Task: estimate the DD-PBE0 on HSE06 geometries result for a Mg-on-Sn substitution (Mg$_\text{Sn}$) in rutile SnO$_2$ (charge -1, spin 1/2, about Cs symmetry, nucleus: Sn with 6 O at 2.01 to 2.08 Å, 4.66 Å from the atom with the most spin) (remark: the isotropic part lacks core polarization).
Answer: a$_{iso}$(¹¹⁹Sn) 17.2 MHz and anisotropic ¹¹⁹Sn hyperfine coupling constant b (A∥ = a + 2b) 0.34 MHz